1. amorphous Si₃N₄ with 4.3 NH₂ and 4.3 NH per 100 Å² of surface, tricarbonyl(trimethylenemethane)ruthenium adsorbed on a full inhibitor layer of 1,2-ethanedithiol (bound by ethanedithiol + NH2* → C2H5S2* + NH3; 3.4 per nm²), less one molecule per cell,, 1.16 nm² cell: transition-state theory on r2SCAN+rVV10 (remark: not checked against measurements; one patch of a glass that a learned potential made; the reference layer relaxed to a lower form; the slab has a lower form; with estimated vibrations) Arrhenius E_des for intact molecular desorption at 250 °C 0.66 eV, log10 A (s⁻¹), molecular desorption, 250 °C 17.6, log10[k_des,mol (s⁻¹)] at 150 °C 9.7, log10[k_des,mol (s⁻¹)] at 250 °C 11.2, log10[k_des,mol (s⁻¹)] at 350 °C 12.2